DFT results

Crystal	Symmetry	System	Functional	Work function φ [eV]
monoclinic Hf4ZrSe8Te2	Cm	two-dimensional (2D) nanosheet, layer count 1	DFT-LDA	5.25
Pt8Pd	-	(110) surface slab, ~12 Å thick ({100} of the parent cubic lattice)	r2SCAN meta-GGA	5.75
ZrAgAl	-	(100) surface slab, about 11 Å thick, with zinc in place of the outermost silver	r2SCAN meta-GGA	3.62
hexagonal Mg3Y3AuCu2	P-62m	(10-10) facet, 19.2-Å-thick slab	v2-sregTM	3.20